Formula & Symmetry & System & experimental value & Theory & Remark & Computed band gap [eV] \\
\hline
AuPO4 & I-4 & on the lattice of AuAsO4 & - & DFT-r2SCAN & - & 1.61 \\
stannite Cu$_{2}$ZnSiTe$_{4}$ & - & at 1.5 GPa & Cu2ZnSiTe4 (tetragonal, I-42m) at ambient pressure: band gap = 1.47 eV & DFT-r2SCAN & - & 0.54 \\
KZnSO$_{4}$F & C2/c, monoclinic & - & - & evGW@r²SCAN & - & 8.24 \\
BaSrAl2Ga2O8 & P-3 & - & - & GW (G0W0@r²SCAN) & - & 6.09 \\
InRuAs & P-62m & on the lattice of MgRuAs & - & optB88-vdW & - & 0.00 \\
MgSnS$_{2}$ & P6$_{3}$mc, hexagonal & - & - & LDA (VWN) & - & 1.00 \\
Sb$_{2}$GaN$_{2}$As & P3m1, trigonal & in the In$_{2}$GaN$_{2}$As lattice & - & LDA+SOC & - & 0.00 \\
ordered GaP$_{0.5}$As$_{0.25}$Sb$_{0.25}$ & P3m1, trigonal & +1% uniaxial deformation along [1$\bar{1}$00] & - & DFT-HSE06 & - & 0.22 \\
GeSi$_{2}$ & P3m1, trigonal & +2.4% uniaxial deformation along [0001] & - & WC & - & 0.35 \\
InGaAlPAs2 & Cm & - & - & DFT-PBEsol & - & 0.93 \\
Li5AgCu4 & Cmmm & - & - & HISS & - & 0.00 \\
SrZn$_{2}$AlSi & Imm2, orthorhombic & in the CaZn$_{2}$AlSi lattice & - & r²SCAN+rVV10 & - & 0.00 \\
Zr$_{4}$AuAlN$_{2}$ & P$\bar{6}$m2, hexagonal & - & - & r²SCAN+SOC & - & 0.00 \\
Re$_{3}$MoSe$_{2}$Te$_{6}$ & P3m1, trigonal & - & - & LDA+SOC & - & 0.00 \\
AuIn$_{2}$SbTe$_{2}$ & I$\bar{4}$m2, tetragonal & - & - & rev-vdW-DF2 & - & 0.00 \\
ordered In$_{0.75}$Al$_{0.25}$Sb$_{0.5}$As$_{0.5}$ & C2, monoclinic & - & - & HSEsol+SOC & - & 0.70 \\
NaCuS & P6$_{3}$/mmc, hexagonal & - & - & vdW-DF-cx & - & 0.57 \\
InGa$_{6}$As$_{5}$Sb$_{2}$ & Imm2, orthorhombic & at 4.5 GPa & - & HSEsol & - & 0.84 \\
Sr$_{2}$HfZr$_{2}$O$_{8}$ & C2/m, monoclinic & - & - & DFT-HSE06 & - & 5.70 \\
TeAsCl & P63mc & -2.4% uniaxial strain along [1-100] & - & r²SCAN+D3(BJ) & - & 1.33 \\
NaMgP & P4/nmm, tetragonal & - & - & M05 & - & 3.35 \\
Ti$_{3}$WZn$_{2}$ & P4/mmm, tetragonal & - & - & DFT-HSE06 & - & 0.00 \\
Nb$_{3}$V$_{2}$ & Fmmm, orthorhombic & - & - & HSE12 & doubtful: it relaxed to a cell whose proportions differ from the given one's by over 8% & 0.00 \\
Al$_{3}$PSb$_{2}$ & I$\bar{4}$m2, tetragonal & +1% isotropic strain within the (110) plane & - & DFT-HSE06 & - & 1.42 \\
Pd$_{2}$GaSi & P4/mmm, tetragonal & - & - & WC & - & 0.00 \\
SnGeSi & Imm2 & - & - & DFT-r2SCAN & - & 0.26 \\
zinc-blende magnesium selenide & F$\bar{4}$3m, cubic & - & band gap = 4.0 eV (zincblende) & MS0 & - & 3.61 \\
TiRu2Ge & Fm-3m & +5.4% shear strain between [110] and [001] & - & rev-vdW-DF2 & - & 0.00 \\
RbLaSnBr6 & P312 & +1% biaxial strain in the (11-20) plane & - & sX-LDA & - & 3.96 \\
KHS & P21/m & -1.2% biaxial strain in the (001) plane & - & BEEF-vdW & - & 3.44 \\
ordered Mg$_{0.25}$Cd$_{0.25}$Zn$_{0.5}$S & Amm2, orthorhombic & - & - & TASK & - & 3.51 \\
CsRb$_{2}$As & Fm$\bar{3}$m, cubic & in the CsK$_{2}$As lattice & - & PBE0 & - & 2.27 \\